Calculated properties

copper (space group Fm-3m), interstitial carbon atom paired with a substitutional phosphorus atom on the copper site, supercell with 108 lattice sites; PBEsol on rescaled r2SCAN geometries (remark: not checked against measurements); maximum binding energy among the configurations examined (attraction positive): 0.271 eV